r²SCAN run on ScZrAu2 [P4/mmm] finished: reflectance dip wavelength = 480 nm, dip reflectance = 29 %
HSE06 run on SbCl4F [I-4] finished: calculated band gap = 2.80 eV